Computed values

Within r²SCAN, a-InGaZnO₄ containing one V_O (averaged over all O with 1 In and 2 Zn nearest neighbours) (remark: a learned potential made the glass; not checked against measurements) is found to have an E − ⟨E⟩ over O sites at q = +2 of -0.18 eV.